DFT results

compound  symmetry  system  method  remark  result  observed
NbLaO4  I4_1/a  substitutional ruthenium on the niobium site (Ru_Nb), 1 of 8 replaced  DFT (PBEsol)  -  total magnetization of the cell 1 μ_B; highest spin moment of any atom 0.479 μ_B  -
Nb3Ta5C2N2  P3m1  -  DFT (PBEsol)  -  electronic density of states near the Fermi level (within about 0.4 eV) 0.371 states/eV per atom  -
CuPN2  I-42d  Mo substituting for P, 10% Mo  SOGGA11-X  -  calculated largest gap near EF 3.868 eV; calculated ε(lowest unoccupied) − ε(highest occupied) 3.868 eV; total magnetization of the cell 1 μ_B  -
Y3Ag2Al7  R-3m  -  r2SCAN meta-GGA  -  electronic density of states near the Fermi level (within about 0.4 eV) 0.342 states/eV per atom  -
Hf4Zr3C2N5  P1  neutral Hf-on-Zr antisite (site 2 of 3), 42-atom cell  HSE06 hybrid DFT  -  electronic density of states near the Fermi level (within about 0.4 eV) 0.232 states/eV per atom  -
Al4Cu(11-20) surface  R-3m  11.2 Å thin film  DFT-LDA  doubtful: it includes the strain energy of another functional's geometry  specific surface energy 1.32 J m-2  -
Al2Ti2Hf(100) surface  P4/mbm  14.7 Å thin film  MACE-MPA-0 (machine-learned potential)  -  specific surface energy 1.83 J m-2  -
Ba4BO7  P1  close pair  MACE-MPA-0+D3(BJ) (machine-learned potential)  doubtful  pair interaction energy E_int (negative values indicate attraction) 5.678 eV  -
FeCoNi  P4/mmm  (110) surface, 3.5 Å film  PBEsol+DMFT  -  maximum dynamically screened moment of a d shell in the paramagnetic state 2.697 μ_B; largest unscreened (instantaneous) d-shell local moment 2.857 μ_B  -
InCsBr3(110) surface  P-1  8.4 Å thin film  MS2  doubtful: it includes the strain energy of another functional's geometry  specific surface energy 0.26 J m-2  -
CaCs2Cl2I2  I4/mmm  substitutional selenium on the iodine site (Se_I), 1 of 10 replaced  r²SCAN+D3(BJ)  -  substitutional energy 2.73 eV  -
MnVZr2Ge2(001) surface  P-4m2  14.1 Å thin film  r2SCAN meta-GGA  doubtful  magnetic moment 0.39 μB per atom  -
Ni3PdPtFe3  P4mm  neutral nickel on the iron site (Ni_Fe) (next to 4 Fe, 4 Ni and 4 Pd), pure-element reservoirs, 32-atom supercell  r2SCAN meta-GGA  -  E_form 0.23 eV  -
YbNi4Au  F-43m  neutral Ni vacancy, 24-atom cell  DFT (PBEsol)  -  mean outward relaxation of the nearest neighbours around the defect 0.015 Å; maximum host-atom displacement Δr_max 0.066 Å  -
MgRb2HF3(100) surface  Immm  8.1 Å thin film  MS0  -  IP 4.69 eV  -
Sn2Al3RhLa3(10-10) surface  P-62m  12.9 Å thin film  r2SCAN meta-GGA  -  electronic density of states near the Fermi level (within about 0.2 eV) 0.543 states/eV per atom  -
ZnPd6W  P4/mmm  neutral palladium vacancy defect (Vac_Pd) (next to 8 Pd, 2 W and 2 Zn), pure-element reservoirs, 32-atom supercell  HSE06 hybrid DFT  doubtful: it includes the strain energy of another functional's geometry  E_form 2.16 eV  -
Ir3Ge  I4/mcm  -  HSE06 hybrid DFT  doubtful: it includes the strain energy of another functional's geometry  E_f -0.21 eV atom⁻¹  -
AlCuNi(001) surface  Cmcm  3.8 Å thin film  DFT (PBEsol)  -  calculated E_gap 0.00 eV  -
InNi4Tm  F-43m  -  HSE06 hybrid DFT  -  electronic density of states near the Fermi level (within about 0.4 eV) 0.782 states/eV per atom; spin polarization around the Fermi energy -52.32 %; highest spin moment of any atom 1.206 μ_B  -
Cd4MgS5(11-20) surface  R3m  8.2 Å thin film  r2SCAN meta-GGA  -  specific surface energy 0.49 J m-2  -
CuRa2PoO6  Fm-3m  neutral polonium on the copper site (Po_Cu), periodic cell with 40 atoms  r2SCAN meta-GGA  -  electronic density of states near the Fermi level (within about 0.4 eV) 0.157 states/eV per atom  -
Sr2O5I(100) surface  C2  9.1 Å thin film  vdW-DF-cx  doubtful: it includes the strain energy of another functional's geometry  specific surface energy 1.02 J m-2  -
CrTiN  P4/nmm  neutral titanium on the chromium site (Ti_Cr), periodic cell with 24 atoms  DFT-LDA  -  electronic density of states near the Fermi level (within about 0.4 eV) 0.571 states/eV per atom  -
PdCoLa2C  P4/mmm  -  r2SCAN meta-GGA  -  V/N 20.3 A^3/atom  -
WScF6  Fm-3m  neutral hydrogen interstitial (H_i), pure-element reservoirs, 32-atom supercell  mBEEF  doubtful: it includes the strain energy of another functional's geometry  E_form 2.05 eV  -
Hf5MnFe4  P4/mmm  -  DFT (PBEsol)  -  electronic density of states near the Fermi level (within about 0.2 eV) 0.453 states/eV per atom; spin polarization around the Fermi energy -30.03 %; G_VRH 85.26 GPa; Young's modulus (Voigt–Reuss–Hill average) 221.5 GPa; single-crystal elastic constant C11 348.6 GPa; single-crystal elastic constant C12 104.3 GPa  -
Ni5GeAs  P4/mmm  neutral germanium vacancy defect (Vac_Ge), periodic cell with 28 atoms  r2SCAN meta-GGA  -  mean outward relaxation of the nearest neighbours around the defect -0.035 Å; maximum host-atom displacement Δr_max 0.037 Å  -
CuHfGeSi(101) surface  P4/nmm  10.3 Å thin film  DFT-LDA  -  electronic density of states near the Fermi level (within about 0.2 eV) 0.482 states/eV per atom  -
AgAu2Pd4  P1  neutral gold vacancy defect (Vac_Au) (next to 3 Ag, 1 Au and 8 Pd), periodic cell with 28 atoms  r2SCAN meta-GGA  -  mean outward relaxation of the nearest neighbours around the defect -0.045 Å; maximum host-atom displacement Δr_max 0.110 Å  -
Zn2HgCd3S6  P3m1  substitutional phosphorus on the sulfur site (P_S) (site 5 of 6), 1 of 18 replaced  r2SCAN meta-GGA  -  lattice parameter a 4.023 Å; c lattice constant 20.07 Å; average distance from the dopant site to its 4 nearest neighbors 2.380 Å; change in average atomic volume -0.060 %  -
alpha-PbO2-type SnO2(110) surface  Pbcn  11.0 Å thin film  BEEF-vdW  -  EA 6.14 eV  SnO2 (P42/mnm): electron affinity 4.8 eV